Calculated properties

- orthorhombic Ir2GeSi (Pmc21, no. 26): DFT-r2SCAN volume 14.9 Å³ per atom
- hexagonal NdIr3B2 (P6/mmm, no. 191): DFT-r2SCAN volume 13.7 Å³ per atom